Calculated properties

Ru(C2H5)Cp(CO)2 adsorbed on Ru(10-15) precovered with 8.9 CO per nm², 1.69 nm² cell by RPBE//rev-vdW-DF2 (remark: the same calculation in rev-vdW-DF2 missed its lab check on clean surfaces) -> adsorbate binding energy (negative = attractive) 2.02 eV
MoOCl$_{4}$ adsorbed on Mo(110) already carrying 5.3 CO adsorbates per square nanometre, surface cell area 1.12 nm² by optB88-vdW//rev-vdW-DF2 (remark: the same calculation in rev-vdW-DF2 missed its lab check on clean surfaces; a pose with a barely broken bond is lower; an adsorbed state may be short-lived; it may split as it lands) -> adsorbate binding energy (negative = attractive) -5.17 eV, ΔE$_{ads}$ relative to the clean surface (positive = weaker adsorption) 0.81 eV